Simulation summary

According to HSE06, a neutral Ta-on-Zr antisite in Hf3Zr3TaN8 (R-3m) (30-atom cell) has a density of states within about 0.4 eV of the Fermi level of 0.251 states/eV per atom.
According to PBEsol, substitutional Ga on the Ge site in Ba₄GeP (Fddd, No. 70) (1 in 4) has a density of states within about 0.4 eV of the Fermi level of 0.725 states/eV per atom.
At the r2SCAN level, Mg6Sn2O (P-3m1) shows a volume of 19.0 Å³/atom.
According to HSE06, a (010) film of Zr2ZnAl (about 8 Å thick (on the ordered crystal's own axes), with Mg for the outermost Al) has a density of states within about 0.2 eV of the Fermi level of 0.746 states/eV per atom.
According to r2SCAN, a neutral Pd-on-Se antisite defect in Ba₂PdSe (barium palladium selenide) (R-3m, No. 166) (28-atom cell) has a computed widest gap near the Fermi level of 1.099 eV and a computed gap between filled and empty levels of 1.099 eV.
According to optPBE-vdW, Au substituting for Pt (site 1 of 4) in Pt7In3 (P-1) (1 in 21) (remark: doubtful: it includes the strain energy of another functional's geometry) has a substitution energy of 0.35 eV.
According to PBEsol, BaSrLaO₃ (barium strontium lanthanum oxide) (C2/c, No. 15) has a density of states within about 0.4 eV of the Fermi level of 0.259 states/eV per atom and an energy of mixing from Ba2LaO3 and Sr2LaO3 in the Immm structure of 6.724 meV/atom.
According to r2SCAN, LuPtAs (lutetium platinum arsenide) (P6₃/mmc, No. 194) has a lattice constant a of 4.229 Å and a lattice constant c of 14.96 Å.
At the r2SCAN level, Zn substituting for Al in TiAlN2 (I-42d) (1 in 8) shows a substitution energy of 1.41 eV.
According to PBEsol, HfTaGe (hafnium tantalum germanide) (P4/nmm, No. 129) has an energy of formation of -0.61 eV/atom.
At the vdW-DF3-opt2 level, intermetallic Y₅Cu₄Al (P4/mmm, No. 123) shows a density of states within about 0.2 eV of the Fermi level of 0.614 states/eV per atom.
At the SevenNet-l3i5 (machine-learned potential) level, the (1 0 1) intermetallic Sc₅RuAu₄ surface (P4/mmm, No. 123) (12.9 Å film) shows a surface energy of 1.18 J/m2.